* precursor complex for gas-phase conversion of HfI4 and Si(OCH3)(OSiH3)3 into Hf(CH3O)I3 and SiI(OSiH3)3, singlet; second reactant: a molecular model of a methoxy group; surface modeled: silica: ωB97X-D3(BJ) Si–I distance (bond formed in the reaction) 3.76 Å, Mayer bond order (MBO) of the Si–I bond created during the reaction 0.00
* aqueous conversion of [Y(C2H3O2)(H2O)6]²⁺ (dodecahedral, singlet, ligand bound by 2 carboxyl O) to [Y(C2H3O2)(H2O)7]²⁺ (square antiprismatic, singlet, ligand bound by 1 carboxyl O), balanced by liquid water; ligand, in any protonation state: acetate: PBE0-D3(BJ)/SMD//B3LYP-D4 with no outer waters (remark: not checked against measurements) standard-state Gibbs free energy change (25 °C) 3.6 kJ mol⁻¹
* amorphous In-Ga-O with In:Ga = 1:2, O atom (bonded to 1 In and 3 Ga at 1.93 to 2.33 Å), no defects, quench #2: r²SCAN (remark: such values missed their lab check; a learned potential made the glass) nuclear quadrupole coupling constant C_Q of ¹⁷O 2.55 MHz, η (EFG) 0.88
* the reaction Al(acac)I2* → Al(acac)I* + I* on Al/Co-terminated CoAl(110), acac: acetylacetonate: r2SCAN+rVV10//rev-vdW-DF2 (remark: the same calculation in rev-vdW-DF2 missed its lab check; an adsorbate has partly split; the barrier may be far too high, as the path may not begin at the reactant's lowest pose; the slab's lower magnetic state isn't used) activation barrier relative to the adsorbed reactant 1.05 eV
* F-passivated Si(111) (one F per top-layer Si), recoil ejection of F from the surface, topmost F, bonded to 1 surface Si atom, initial velocity along the outward normal, 1.15 nm² supercell, T = 0 K: r²SCAN F–Si internuclear separation for the bond holding it to the surface before the recoil is applied 1.61 Å, Bader effective charge of the struck fluorine atom before momentum transfer -0.84 e
* 180° DW on (31-40) in wurtzite-type CuI, stepped IDB* (a kink each 3½ cells), propagating through movement of those kinks, under +3% c-plane biaxial strain: HSE06 on r2SCAN+rVV10 geometries (remark: not checked against measurements; small changes of the gap are unreliable) calculated energy band gap (of a single domain, on the supercell's k-mesh) 2.60 eV, calculated energy band gap (with the walls, on the supercell's k-mesh) 2.56 eV, E_VBM − E_VBM(single domain) -0.02 eV, conduction-band edge shift relative to a single domain -0.06 eV
* interstitial hydrogen in amorphous indium zinc oxide (In:Zn = 1:5), site with 3 Zn neighbours, averaged over 3 sites: HSE (remark: a learned potential made the glass; not checked against measurements; a larger cell would probably lower r2SCAN's barrier at most sites) min. single-hop energy barrier for hydroxyl formation from H bound to metal, charge state -1 1.14 eV
* zinc blende GaN in which O replaces 12.5% of the anions and 4.17% of the cation sites are vacant for charge compensation, relaxed lattice, Ga46N42O6 simulation cell: r2SCAN+rVV10 Bader charge of Ga (average) 1.68 e, Bader charge of N (average) -1.65 e, Bader charge of O (average) -1.32 e
* reaction Ta(N(CH3)2)5(NH2)* → Ta(N(CH3)2)4(NH2)* + N(CH3)2* on N-terminated ε-TaN(10-11): optB88-vdW//rev-vdW-DF2 (remark: this method puts whole depositions too far uphill) ΔE of reaction with adsorbates at infinite separation -2.53 eV
* AlCl3 adsorbed on freestanding monolayer h-BN, molecularly adsorbed at 0.74 per nm²: r2SCAN+rVV10 net atoms-in-molecules (Bader) charge on the adsorbate -0.01 e, vacuum level shift ΔE_vac due to adsorption 1.08 eV
* zinc blende Si0.5Ge0.5, vacancy–vacancy defect pair (VGe–VSi), an ordered alloy, charge -3, spin 1/2, about C1 symmetry, nucleus: Si with 3 Ge at 2.41 to 2.51 Å, 5.55 Å from the atom with the most spin: DD-PBE0 on HSE06 geometries (remark: sensitive to the k-mesh; rough, as it's sensitive to the k-mesh; the isotropic part lacks core polarization) Fermi-contact hyperfine coupling a for silicon-29 21.7 MHz, axial spin-dipolar term b of the ²⁹Si A-tensor (A∥ = a_iso + 2b) -0.47 MHz
* W(110), with half a layer of O in threefold hollows (2×1), reaction Hf(NEtMe)4 → Hf(NEtMe)3* + NEtMe* (Hf(NEtMe)4 = tetrakis(ethylmethylamido)hafnium), 1.13 nm² cell, gas at 10 Pa: transition-state theory on rev-vdW-DF2//r2SCAN+rVV10 (remark: this method missed its lab check on sticking probabilities; crowded by its periodic images) Arrhenius activation energy for reaction from the adsorbed state (250 °C) 0.08 eV, log10 of the rate constant from the adsorbed state in s⁻¹ at 250 °C 12.0, log10 of the reverse rate constant in s⁻¹ at 250 °C 3.9, log10(r_fwd / s⁻¹) per site at 250 °C, reverse reaction neglected 4.1
* Pt (space group Fm-3m, No. 225), freestanding [111]-oriented nanowire, 1.25 nm in diameter,, 55-atom repeat unit: r2SCAN on rescaled PBEsol geometries (remark: this method missed its lab check on elements' work functions) electron work function 5.44 eV
* unimolecular decomposition of SnCl3(OCH2CF3)(g) to SnCl2(OCH2CF3)(g) and Cl(g): B2GP-PLYP-D3(BJ)//ωB97X-D3(BJ) (remark: not checked against measurements) ΔE_diss(0 K) 3.48 eV
* 3-atom Cu cluster on bare bixbyite In2O3(111), lowest-lying isomer found, unreacted with the support: GGA-PBEsol (remark: the same calculation in r2SCAN+rVV10 missed its lab check) E_b = [n E_adatom/slab − E_cluster/slab − (n − 1) E_slab]/n -0.06 eV, energy per metal atom referenced to the bulk phase of the metal 1.11 eV, cluster binding energy per atom with respect to atoms in vacuum (> 0 if bound) 2.97 eV
* vacuum-separated ZrO2 (110) slab containing 7 cation planes and constructed from the cubic structure (space group Fm-3m), symmetry-restricted, without adsorbates: one-shot HSE06 on r2SCAN+rVV10 orbitals and geometries (remark: this method missed its lab check; keeps its phase only while its symmetry is held; the k-mesh can miss a band edge) ionization energy (IE) from the bulk VBM to the mean vacuum level of the two faces 6.31 eV
* low-density amorphous InGaZnO4 (5.24 g/cm³), O atom (bonded to 3 In; to 4 In without the defect; 3.00 Å from the defect) at an O vacancy holding one H (charge -1; as H on metal; the missing O was bonded to 2 In and 1 Ga; nearest metals In at 1.6 Å, In at 2.0 Å, In at 2.9 Å, In at 3.5 Å and Ga at 3.5 Å): HSE06 on r2SCAN geometries (remark: such values missed their lab check; a learned potential made the glass; metals trap two of the electrons, and in HSE06 such forms are almost never as stable as charge +1) nuclear quadrupole coupling constant C_Q of ¹⁷O 5.86 MHz
* ZnO (space group P63mc), slip by 1/3[1-100] on (0001), in the glide set, with 10×10²⁰ free electrons per cm³: HSE06 on r2SCAN geometries (remark: not checked against measurements) unstable stacking-fault energy, relaxed only along the normal 1002 mJ/m², γ-surface energy at the full slip vector, atoms relaxed only perpendicular to the slip plane 71.6 mJ/m²
* La_Hf–V_O complex at the 180° (100) domain wall in orthorhombic Pca2_1 Hf0.5Zr0.5O2, charge state +1, 3-fold O site, defect positions (0, 0, 0) and (0.25, -0.25, -0.25) in the cell of the nonpolar parent phase, alternating cation layers along c, tetragonal pattern and polar-layer registry preserved, 1 defect/51 Å² of wall: LDA on r2SCAN+rVV10 geometries (remark: not checked against measurements; uncorrected for its images' field, which can attract the wall) defect energy offset between the two domains, magnitude 0.783 eV
* aqueous cleavage of the Si-N bond of Si(SiH3)(NH2)2-NHSiH3 (a cluster model of silicon-rich nitride) by acid hydrolysis with H3O⁺, associative alternative to the lowest reaction path identified, at 1 M etchant with 3 more explicit waters: PBE0-D3(BJ)/SMD//B3LYP-D4 (remark: this method missed its lab check; ωB97M-V's Si-N barriers are far below those from measured etch rates) activation free energy at 25 °C (largest rise from the reactants or any earlier minimum) 63.8 kJ mol⁻¹
* the aqueous cleavage of the Si-Ge bond of SiH2(OH)-GeH3 (a cluster model of SiGe) by OH⁻, 3 further explicit waters, etchant at 1 mol/L, associative path: LC-ωPBE-D3(BJ)/SMD//B3LYP-D4 (remark: this method missed its lab check; ωB97M-V's barriers for Ge and SiGe are far above those from measured etch rates) activation free energy at 25 °C (largest rise from the reactants or any earlier minimum) 62.3 kJ mol⁻¹, log₁₀(k_TST/s⁻¹) per bond (25 °C, [etchant] = 1 M) 1.9
* the gas-phase ion-pair formation e⁻ + RhF(OH) → Rh(OH)⁺ + F⁻ + e⁻: r2SCAN-D4//ωB97X-D3(BJ) (remark: not checked against measurements; a ground state's spin is unsure) thermochemical onset at 0 K 9.49 eV
* the reaction MoOF4* + Si* → MoOF3* + SiF* on Mo(110): harmonic transition-state theory on rev-vdW-DF2 (remark: this method missed its lab check on barriers; the saddle is mainly another motion than the bond's breaking) log10 of the site-normalized forward rate constant in s⁻¹ at unit coverages, 200 °C 8.1, log10 of the site-normalized forward rate constant in s⁻¹ at unit coverages, 300 °C 8.9, log10 of the site-normalized forward rate constant in s⁻¹ at unit coverages, 400 °C 9.5, 300 °C reverse rate constant per site at unit coverages, log10(k/s⁻¹) 1.2
* hydroxylated α-Al2O3 (0001) facet with bridge-bonded OH at a surface concentration of 15.3/nm², C atom (in a molecule with no bond to the surface; bonded to 3 H and C; one of 2 alike) of intact adsorbed iPrOH, adsorption density 0.73 nm⁻²: r2SCAN on r2SCAN+rVV10 geometries C Bader charge (ground state) 0.01 e, final-state Bader charge of C, including the core-hole charge -1.10 e, extra electrons in the adsorbate's Bader volumes with the core hole relative to the ground state (overestimate of charge transfer) 0.06, difference between the highest and lowest initial-state C 1s shifts of like atoms 0.06 eV